Calculations on an unsaturated bond on a Si atom bonded to three other Si atoms, close to the interface of HfO2 on Si(001) (0.7 Å into the Si from interface 2, the lower (001) face of Si against HfO2, total charge 0, reaction: Si-Cl + H2O → Si-OH + HCl) with r2SCAN+rVV10 (remark: one path at one site in one model; an end point may not be fully relaxed; more than one step, with one saddle converged; not checked against measurements) yield a transition-state energy ETS referenced to the isolated neutral passivated dangling bond and H2O(g) of 1.04 eV.